Simulation summary

lithium lutetium scandium selenide Li3Lu2ScSe6 (P-31m, No. 162) by mBJ → directionally averaged hole effective mass (harmonic mean) 0.475 m₀